DFT results

optB86b-vdW gives a heterostructure of monolayer MoS2 on polar monolayer CuInP2S6 (2×2 on 1×1 unit cells, mismatch taken up by the polar layer, its dipole directed away from MoS2, which is on the side opposite the Cu atoms) (remark: not checked against measurements; this method probably binds layers somewhat too strongly) an interlayer BE of 19.44 meV Å⁻².
r2SCAN predicts that InAlP2:Cd (P-4m2, [Cd] = 3.4×10²⁰ cm⁻³, 3.12% of Al sites) (ordered-alloy model without spin-orbit coupling, periodic arrangement of neutral dopant atoms, undoped bulk r2SCAN cell dimensions) (remark: the same calculation in HSE06 missed its lab check) has a m*h,opt of 0.619 m₀ and an unscreened plasma frequency of 0.871 eV.
DD-r²SCAN predicts that a pair made of a vanadium substitutional on Si and a Si antisite on the C site in 4H-carborundum (charge-state-specific ground-state geometry) (remark: not checked against measurements) has a (0/-1) CTL above the VBM of 2.35 eV, a pressure coefficient of ε(0/-1) − EV of 11 meV/GPa and a pressure coefficient of the energy separation from the (0/-1) level up to the CBM of -8 meV/GPa.
transition-state theory on r²SCAN+rVV10 predicts that the reaction Si-O + H2S → Si-SH + H-O of one molecule with one Si-O bond in a-SiOCN (11 at.% H, Si40O40N18C10H14 supercell) (single representative site, bond length 1.61 Å, bond angle 152° at the leaving O, nearest neighbors 2 O, 1 N and 1 C for the attacked Si and 2 Si for the leaving O) (remark: not checked against measurements; the glass is a bond-switching model; may be several orders of magnitude too high; the attacked bond doesn't fully break; no tunnelling or back reaction) has a log10 of the reaction rate constant k in s⁻¹ at 25 °C, starting from the molecular precursor state beside the bond of -20.6 and a log₁₀ of the pseudo-first-order rate constant per bond in s⁻¹, in equilibrium with gas at 1 bar and 25 °C of -37.6.